| Crystal | Symmetry | System | Method | Remark | Result |
|---|---|---|---|---|---|
| Ni2HfSi2 | I4/mmm | Co substituting for Ni, 1-in-10 replacement | PW91 | - | DOS within ~0.4 eV of EF 0.559 states/eV per atom |
| ordered W0.75Mo0.25Te2 | Pm | - | GGA-PBE | - | DOS within ~0.4 eV of EF 0.305 states/eV per atom |
| NbP | P-6m2 | neutral P vacancy defect, 36 atoms per supercell | GGA-PBEsol | - | DOS within ~0.4 eV of EF 0.358 states/eV per atom |
| Pd5MgP | P4/mmm | neutral antisite Mg on the Pd sublattice (12-fold site), 28 atoms per supercell | GGA-PBEsol | - | DOS within ~0.4 eV of EF 0.243 states/eV per atom |
| Pt | - | - | GGA-PBEsol | doubtful | DOS within ~0.4 eV of EF 1.479 states/eV per atom |
| SnNbS3Se | Cm | - | r²SCAN+D3(BJ) | - | DOS within ~0.4 eV of EF 0.236 states/eV per atom |
| Fe6TiGe6 | P6/mmm | Si substituting for Ge (site 1 of 3), 16.7% Si substitution | r²SCAN | - | DOS within ~0.4 eV of EF 0.470 states/eV per atom; near-EF spin polarization -16.48 %; net μ_spin per cell 14.17 μ_B; maximum local spin moment 2.419 μ_B |
| TlCu2Te2 | I4/mmm | Ni substituting for Cu, 25% Ni substitution | r²SCAN | - | DOS within ~0.4 eV of EF 0.471 states/eV per atom |